{"formula": "Ti2Ni2AlP", "sg": "#160", "xc": "DFT-PBE", "mean atomic volume [Å³ per atom]": 14.7}
{"formula": "Sn4GeS5Se5", "sg": "#156", "case": "-4.5% equibiaxial strain in (0001), other strain components zero", "xc": "PET-OMat-S+D3(BJ) (machine-learned potential)", "E_strain [meV/atom]": 49.06, "mean in-plane stress σ∥ (positive = tensile) [GPa]": -8.117}
{"formula": "Li2MnF6", "sg": "#136", "case": "biaxially strained by -0.8% in the (001) plane", "xc": "DFT-PBEsol", "relative change in the (001) interplanar spacing [%]": 0.435}
{"formula": "GaAlPSb", "sg": "Pmm2", "case": "+6.75% shear strain between [010] and [001]", "xc": "DFT-PBEsol", "remark": "doubtful: the gap is so narrow that the bands may be crossed or inverted", "computed VBM–CBM gap [eV]": 0.06}
{"formula": "Pt6Ge2Si", "sg": "#174", "case": "biaxially strained by -1.6% in the (11-20) plane", "xc": "MACE-MPA-0 (machine-learned potential)", "mean atomic volume [Å³ per atom]": 15.4}
{"formula": "LiAsF6", "sg": "#148", "case": "biaxially strained by -0.8% in the (0001) plane", "xc": "SCAN", "computed lowest direct bandgap [eV]": 6.447}
{"formula": "FeB-type TiSi", "sg": "#62", "case": "uniaxial strain ∥ [010]: +2%", "xc": "PET-OMat-S (machine-learned potential)", "E_strain [meV/atom]": 3.742, "stress along the uniaxial loading direction (positive for tension) [GPa]": 3.893}
{"formula": "Sr3Ni2MoO9", "sg": "#194", "xc": "PBE+U", "cell parameter a [Å]": 5.545, "unit cell dimension c [Å]": 14.01}
{"formula": "GdRe4P12", "sg": "#204", "xc": "PBE+U", "ΔHf [eV atom⁻¹]": -0.32}
{"formula": "Ga4P2AsSb", "sg": "#25", "xc": "GW (G₀W₀@PBE)", "computed VBM–CBM gap [eV]": 0.94}
{"formula": "beta-Si3N4", "case": "biaxially strained by +2.25% in the (11-20) plane", "xc": "DFT-PBEsol", "CBM effective mass [m0]": 0.50, "experiment": "Si3N4 (amorphous): electron mass = 0.5 m_e (film, approximate value)"}
{"formula": "Cd3Be3SSe5", "sg": "P3m1", "case": "-4.5% biaxial strain in the (0001) plane", "xc": "PET-MAD-S 1.6+D3(BJ) (machine-learned potential)", "E_strain [meV/atom]": 31.75, "mean in-plane stress σ∥ (positive = tensile) [GPa]": -5.578}
{"formula": "Zr", "sg": "#225", "xc": "DFT-PBE", "DOS near EF (about ±0.2 eV) [states/eV per atom]": 1.511, "avg. Fermi velocity vF [10⁵ m/s]": 4.801, "ΔE vs. BCC [meV/atom]": -41.01}
{"formula": "GaAl3Sb2As2", "sg": "#6", "case": "uniaxial strain ∥ [010]: -1%", "xc": "DFT-PBEsol", "computed VBM–CBM gap [eV]": 0.30}
{"formula": "MnNi3Al2", "sg": "#123", "case": "[100] axis strained by -2.25%, remaining dimensions unchanged", "xc": "DFT-PBEsol", "magnetization M [Bohr magnetons per atom]": 0.70}
{"formula": "Si2CGe", "sg": "P3m1", "xc": "DFT (LDA)", "DOS near EF (about ±0.2 eV) [states/eV per atom]": 0.249}